MACE-MPA-0 (machine-learned potential) run on Ga2TeS, sheet finished: formation energy = -0.5 eV/atom
vdW-DF run on LuReNiAl [F-43m, no. 216] finished: density of states within about 0.2 eV of the Fermi level = 0.786 states/eV per atom, mean Fermi velocity = 4.060 10⁵ m/s